Ba2Sr8Mg (space group C2/m) was studied in PET-MAD-S 1.6 (machine-learned potential), where its isotropic shear modulus μ (Hill approximation) equals 5.41 GPa, its Young's modulus (Voigt–Reuss–Hill average) equals 14.25 GPa, its νH equals 0.318, its polycrystalline longitudinal sound velocity equals 2.689 km s⁻¹, its polycrystalline transverse sound velocity equals 1.389 km s⁻¹ and its Debye temperature ΘD from the average sound velocity equals 122.6 K.
Within SevenNet-l3i5 (machine-learned potential), ZrSiGe (space group Pm) is found to have an isotropic shear modulus μ (Hill approximation) of 59.03 GPa, a Young's modulus (Voigt–Reuss–Hill average) of 151.4 GPa, a formation energy referenced to the Cmcm phases of ZrSi2 and ZrGe2 of 26.00 meV atom⁻¹, a νH of 0.282, a polycrystalline longitudinal sound velocity of 5.692 km s⁻¹ and a polycrystalline transverse sound velocity of 3.136 km s⁻¹.
MgZn5GeO8 (space group Immm) was studied in rigid-ion Morse (force field), where its isotropic shear modulus μ (Hill approximation) equals 92.70 GPa, its Young's modulus (Voigt–Reuss–Hill average) equals 233.0 GPa, its maximum zone-centre phonon frequency ω_max of the modelled cell equals 824.6 cm⁻¹, its formation energy referenced to the Fm-3m phases of Mg6GeO8 and Zn6GeO8 equals 0.726 meV atom⁻¹, its νH equals 0.257 and its polycrystalline longitudinal sound velocity equals 6.734 km s⁻¹.
Pb2Sn2Te3S (space group P4/mmm) was studied in SevenNet-0 (machine-learned potential), where its isotropic shear modulus μ (Hill approximation) equals 22.19 GPa, its Young's modulus (Voigt–Reuss–Hill average) equals 57.37 GPa, its C11 equals 103.1 GPa, its C12 equals 16.21 GPa, its C13 equals 17.44 GPa and its C33 equals 106.5 GPa.
ZrS2Br2 (space group C2/m) was studied in SevenNet-0+D3(BJ) (machine-learned potential), where its isotropic shear modulus μ (Hill approximation) equals 8.52 GPa, its Young's modulus (Voigt–Reuss–Hill average) equals 22.59 GPa and its νH equals 0.326.
BaPdAg2Ga4 (space group R-3m) was studied in MACE-MPA-0 (machine-learned potential), where its isotropic shear modulus μ (Hill approximation) equals 15.95 GPa, its Young's modulus (Voigt–Reuss–Hill average) equals 43.30 GPa, its C11 equals 87.61 GPa, its C12 equals 51.55 GPa, its C13 equals 32.75 GPa and its C33 equals 61.32 GPa.
MgVO3 (space group Cmcm) was studied in MACE-MPA-0+D3(BJ) (machine-learned potential), where its isotropic shear modulus μ (Hill approximation) equals 31.33 GPa, its Young's modulus (Voigt–Reuss–Hill average) equals 85.50 GPa and its νH equals 0.364.
Sb2SeTe2 (space group P2/m) was studied in rev-vdW-DF2, where its isotropic shear modulus μ (Hill approximation) equals 18.00 GPa, its Young's modulus (Voigt–Reuss–Hill average) equals 44.63 GPa and its νH equals 0.240.